ordered Hf0.5Zr0.5Se2, sheet, uniaxially strained in-plane by +2.4%, normal to a shortest lattice vector by GLLB-SC => hole mass (harmonic mean over directions) 0.211 m_e
AlGa5As6 (C222) by DFT (PBEsol) => hole mass (harmonic mean over directions) 0.068 m_e
ZnCs2Br4 (Pnma), +1.5% [010] uniaxial strain by r2SCAN meta-GGA => hole mass (harmonic mean over directions) 1.198 m_e
AlScBN3 (P3m1) by DFT (PBEsol) (remark: doubtful) => hole mass (harmonic mean over directions) 1.435 m_e
ordered KCl0.5Br0.5 (P4/mmm) by DFT (PBE) => hole mass (harmonic mean over directions) 1.534 m_e
Ga3AlP3As (Cm), -1.5% biaxial strain in the (001) plane by PBE+D3(BJ) => hole mass (harmonic mean over directions) 0.217 m_e
NbTaAg2O6 (R3), biaxial ε∥ = +1.5%, (0001) plane by DFT (PBE) (remark: doubtful) => hole mass (harmonic mean over directions) 3.163 m_e
α-PbF2 (Pnma), -1% biaxial strain in the (010) plane by DFT (PBEsol) => hole mass (harmonic mean over directions) 1.656 m_e, energy relative to the unstrained cell 0.789 meV/atom, mean in-plane stress, positive in tension -0.816 GPa